Simulation summary

Calculations on Nb₂ZrHf₃N₆ (P3m1, No. 156) with rSCAN yield a DOS within ~0.4 eV of EF of 0.331 states/eV per atom.
Calculations on Pd₃Nb₄P₈ (P4̄m2, No. 115) with GGA-PBEsol yield a DOS within ~0.4 eV of EF of 0.421 states/eV per atom.
Calculations on GaPt₈Lu₂Sb (R3m, No. 160) with GGA-PBE yield a DOS within ~0.4 eV of EF of 0.439 states/eV per atom.
Calculations on TiHf₂ZrSe₈ (C222, No. 21) with TPSS yield a DOS within ~0.4 eV of EF of 0.196 states/eV per atom.
Calculations on Co3Ni2Si10 (C2/m) (-1.5% uniaxial strain along [010]) with GGA-PBE yield a DOS within ~0.4 eV of EF of 0.220 states/eV per atom, a total energy per atom referenced to zero strain of 1.770 meV/atom and a uniaxial stress (+ tensile, − compressive) of -2.960 GPa.
Calculations on TaW2MoS8 (Pmm2) (+2.4% uniaxial strain along [100], other dimensions held) with PBE+D3(BJ) yield a DOS within ~0.4 eV of EF of 0.217 states/eV per atom, a total energy per atom referenced to zero strain of 6.700 meV/atom and a uniaxial stress (+ tensile, − compressive) of 5.140 GPa.
With r²SCAN, we obtain for IrMn₃N (P4̄m2, No. 115) a DOS within ~0.4 eV of EF of 0.416 states/eV per atom and a largest on-site spin moment of 3.357 Bohr magnetons.
Calculations on Co₁₂W₂TaTi (Amm2, No. 38) ((001) biaxial strain, ε = -1.5%) with GGA-PBE yield a DOS within ~0.4 eV of EF of 0.911 states/eV per atom.
With LDA, we obtain for Sn₂W₂S₃Se₅ (P3m1, No. 156) (at 8 gigapascals) a DOS within ~0.4 eV of EF of 0.313 states/eV per atom.
With r²SCAN, we obtain for NbTaN₂ (Pmma, No. 51) a DOS within ~0.4 eV of EF of 0.159 states/eV per atom.
With r²SCAN, we obtain for Cu₂PdO₄ (I4₁/a, No. 88) (lattice fixed to that of NiCu₂O₄) a DOS within ~0.4 eV of EF of 0.371 states/eV per atom.
With GFN1-xTB (tight binding), we obtain for SbB₃P₄ (Amm2, No. 38) a DOS within ~0.4 eV of EF of 0.274 states/eV per atom.
With optB86b-vdW, we obtain for MoW₃B₈ (P3m1, No. 156) a DOS within ~0.4 eV of EF of 0.284 states/eV per atom.
With GGA-PBE, we obtain for Hf3TaSi8 (C222) a DOS within ~0.4 eV of EF of 0.250 states/eV per atom.
Calculations on Co₃RuSi₈ (C2/m, No. 12) with GGA-PBE yield a DOS within ~0.4 eV of EF of 0.427 states/eV per atom.
Calculations on CdSn₂O₃ (Cmm2, No. 35) with PBE+D3(BJ) yield a DOS within ~0.4 eV of EF of 0.083 states/eV per atom.